compound, space group, method, result
PtKRbP2, Cmcm, r2SCAN+SOC, spin splitting of the valence band 0.00 meV; spin-splitting coefficient αVB 0.00 eV Å; spin splitting of the conduction band 0.00 meV; linear spin-splitting coefficient of the conduction band 0.00 eV Å
TiTlCs2OF5, I4mm, r2SCAN+SOC, spin splitting of the valence band 0.00 meV; spin splitting of the conduction band 9 meV
In3Sc2YSe6, C2/m, r2SCAN+SOC, spin splitting of the valence band 0.00 meV; spin-splitting coefficient αVB 0.00 eV Å; spin splitting of the conduction band 0.00 meV; linear spin-splitting coefficient of the conduction band 0.00 eV Å
Ga4Ba3O9, P-1, r2SCAN+SOC, spin splitting of the valence band 0.00 meV; spin-splitting coefficient αVB 0.00 eV Å; spin splitting of the conduction band 0.00 meV; linear spin-splitting coefficient of the conduction band 0.00 eV Å